aqueous cleavage of the Si-O bond of Si(OH)3-OAs(OH)2 (a cluster model of arsenic-doped oxide) by H3PO4 with H3O⁺, 3 additional explicit water molecules, 1 M preassociated etchant, associative pathway
functional: LC-ωPBE-D3(BJ)/SMD//B3LYP-D4
remark: this method missed its lab check; a structure keeps a stray imaginary mode
Gibbs energy of the reactant complex relative to the separated reactants (25 °C): 9.4 kJ/mol

adsorbate-free Ru(0001), band of the Al-C stretch of CH3 bonded to Al (one mode per cell) at the reacting site before the step AlMe2* → AlMe* + Me* (earlier: AlMe3 monomer dissociates at its bond to Me), computational cell 1.0 nm² in area
functional: DFT (PBEsol)
remark: such values missed their lab check in r2SCAN+rVV10; one Me had left the Al atom beforehand, which the equation doesn't show; other bonds also changed, which the equation doesn't show
harmonic wavenumber: 646 cm-1

Cl-treated α-Al2O3(0001) with 5.1 terminal Cl and 5.1 μ-OH per nm², reaction O-H* + AlMe2(OiPr) → O-AlMe(OiPr)* + CH4 (first ligand exchange), slab model with a 1.37 nm² lateral cell
functional: RPBE//r2SCAN+rVV10
remark: r2SCAN+rVV10 missed its lab check on barriers
activation barrier (from the adsorbed state): 2.00 eV
transition-state energy (relative to the separated reactants): 2.70 eV
reverse barrier (from the adsorbed products): 2.95 eV
overall barrier (largest rise from any state to a later one, desorption included): 2.70 eV

aqueous [WCl(OH)4(H2O)]⁻, octahedral, triplet
functional: B3LYP-D4/C-PCM with no outer waters
bond length from W to Cl: 2.502 Å
shortest bond length from W to hydroxide: 1.951 Å
longest bond length from W to hydroxide: 2.055 Å
bond length from W to water: 2.321 Å

Ga adatom on free-standing graphene with a F-passivated six-atom pore (one ring missing), one F on each of the 6 rim atoms
functional: r2SCAN+rVV10
remark: this method missed its lab check
energy relative to the free atom (at the transition state for passing through): -0.50 eV
energy relative to bulk Ga (at the transition state for passing through): 2.54 eV
energy relative to an adatom on the pristine sheet (at the transition state for passing through): 0.49 eV

β-Si3N4, Mg_{Si}-Si_{N}, -2 charge state, spin-1/2, at the N site with 3 Si neighbors at an average distance of 1.74 Å, near-Cs symmetry
functional: PBEsol on HSE06 geometries
net spin on all the Mg atoms: 0.10 electrons
net spin on all the N atoms: 0.31 electrons
net spin on all the Si atoms: 0.59 electrons

a-InZnO (In:Zn = 5:1), O atom (of a hydroxyl; neighbours In at 2.16 Å (which has 6 O), In at 2.25 Å (5 O); H at 0.981 Å; 0.98 Å from the defect) at interstitial H (charge +1; as a hydroxyl; nearest metals In at 2.6 Å, In at 2.6 Å, In at 2.6 Å, In at 2.8 Å and In at 3.4 Å)
functional: r2SCAN with a full core hole
remark: such values missed their lab check; a learned potential made the glass
shift of the onset of the O K-edge absorption (relative to the same atom without the defect): 2.16 eV
shift of the centroid of the O K-edge absorption (relative to the same atom without the defect): 1.32 eV

monoclinic ZrO2 [P2_1/c], Se_{O}, charge +1, spin 1/2, on the O site with 3 Zr at a mean 2.09 Å, about C1 symmetry, nucleus: Zr with 6 O at 2.03 to 2.25 Å and 1 Se at 2.95 Å, 2.95 Å from the atom with the most spin
functional: DD-PBE0 on HSE06 geometries
remark: this charge is never the stable one; the isotropic part is numerically unsure by about 3 MHz; the isotropic part lacks core polarization
isotropic ⁹¹Zr hyperfine coupling a: -5.71 MHz